Calculated properties

AlAsInSb (space group P2221); hybrid DFT (HSE06); V/N 29 A^3/atom
AgCd3Ta6 (space group Amm2); PET-MAD-S 1.6 (machine-learned potential); V/N 19 A^3/atom
MgS2SeZn2 (space group P3m1), -1% isotropic strain within the (0001) plane; PET-OMat-S (machine-learned potential); V/N 22 A^3/atom
AlBP2 (space group P-4m2); DFT (r2SCAN); V/N 16 A^3/atom
BMgN3Sr2 (space group P4/mmm); PET-OMAD-S (machine-learned potential); V/N 15 A^3/atom
Sr2GeO4 (space group P21/m), at 2 GPa; rigid-ion Morse (force field); V/N 16 A^3/atom
BiSb3S6 (space group Cm), at 0.5 GPa; PET-OMAD-S+D3(BJ) (machine-learned potential); V/N 23 A^3/atom
ordered Mo3Sn0.5Ge0.5 (space group Pm-3); DFT (LDA); V/N 15 A^3/atom
C2GaMgV4 (space group P-6m2); r2SCAN+SOC; V/N 12 A^3/atom
Cu10InSn (space group C2/m); PET-MAD-S 1.6 (machine-learned potential); V/N 13 A^3/atom
LiScC (space group F-43m), -1% uniaxial strain along [111]; SCAN; V/N 12 A^3/atom
ScGaTe3 (space group Cmc21); HSE06+D3(BJ); V/N 29 A^3/atom
AcClS (space group F-43m), +0.5% isotropic strain within the (111) plane; PET-OMat-S (machine-learned potential); V/N 29 A^3/atom
ordered Zr1.5Ti1.5Te2 (space group Amm2), uniaxial strain ∥ [100]: +1%; DFT (LDA); V/N 23 A^3/atom
Al3In3Mn2Ru4 (space group I4/mmm); r2SCAN+rVV10; V/N 15 A^3/atom
LuTiN2 (space group R-3m); PET-MAD-S 1.6 (machine-learned potential); V/N 11 A^3/atom
AlCuSe4Sn (space group I-4), +2% isotropic strain within the (001) plane; hybrid DFT (HSE06); V/N 26 A^3/atom
ScTaAu8 (space group P4/m); hybrid DFT (HSE06); V/N 17 A^3/atom
FrI2K (space group R-3m), -1.5% isotropic strain within the (0001) plane; vdW-DF-cx; V/N 51 A^3/atom
CsPS3 (space group Immm); DFT (PBEsol); V/N 30 A^3/atom
Pb4S5Sr (space group Immm); hybrid DFT (HSE06); V/N 27 A^3/atom
InGa2P2Sb (space group Imm2), -0.75% uniaxial strain along [010]; MS2; V/N 24 A^3/atom
ordered AuIn0.5Al1.5 (space group P-4m2); DFT (PBEsol); V/N 19 A^3/atom
AgZn2AlTe4 (space group I-42m), at 1.5 GPa; DFT (r2SCAN); V/N 29 A^3/atom
Cu3HfS4 (space group I-42m); DFT (PBEsol); V/N 19 A^3/atom
Ag7Sn (space group Fm-3m); GAM; V/N 20 A^3/atom
B6Nb2W (space group R-3m); rSCAN; V/N 9 A^3/atom
Al2CNSc6 (space group Fm-3m), uniaxial strain ∥ [111]: +2.4%; DFT (PBEsol); V/N 18 A^3/atom
PtWZr6 (space group I4/mmm), uniaxial strain ∥ [110]: -0.8%; DFT (r2SCAN); V/N 21 A^3/atom
AuCa3Ru2 (space group P4/mmm); MACE-MPA-0 (machine-learned potential); V/N 22 A^3/atom
ordered ScTe0.5S0.5 (space group R-3m); hybrid DFT (HSE06); V/N 21 A^3/atom
CrW3 (space group Fm-3m); DFT (PBEsol); V/N 15 A^3/atom